Calculated properties

Formula & Case & Functional & Remark & Result \\
\hline
amorphous InGaZnO4 with 6.9 OH per nm² & band of the Si-H stretch of SiH2 bonded to two O (the lower in wavenumber of 2 such; one mode per cell) at the reacting site after the step O-H* + O-SiH3* → (O)2SiH2* + H2 (earlier: SiH3(NiPr2) binds at O-H and loses NiPr2 as HNiPr2), 1.2 nm² cell & rev-vdW-DF2 & not checked against measurements; one small patch, and a learned potential made the glass; the product may have lower forms & per-cell infrared absorption intensity for light polarized normal to the surface 12 km/mol \\
amorphous SiO$_2$ surface model (OH coverage = 4.1 nm⁻²) & band of the symmetric C-H stretch of CH3 bonded to C (mixed with the symmetric C-H stretch of CH2 bonded to C and O; one mode per cell) at the reacting site after the step O-H* + SiMe3(OEt) → O-SiMe2(OEt)* + CH4, cell covering 1.5 square nanometres & DFT (PBEsol) & one small patch, and a learned potential made the glass; the product may have lower forms & average length of the bonds undergoing the stretching vibration 1.103 Å \\